DFT results

Task: estimate the HSE06 on r2SCAN+rVV10 geometries result for polar o-ZrO2 with 6.25% of the cations replaced by Sc and 1.56% of the O sites left vacant as compensation (zero stress, one Zr30Sc2O63 special quasirandom structure (SQS)) (remark: not checked against measurements).
Answer: computed band-gap energy (counting any defect levels) 4.9 eV

Task: estimate the GGA-PBEsol result for o-ZrO2 (Pca2₁, polar) (in-plane cell vectors of the polar phase's (111) plane scaled by 0% biaxial strain, own orientation of lowest energy) (remark: not checked against measurements).
Answer: computed band-gap energy 3.9 eV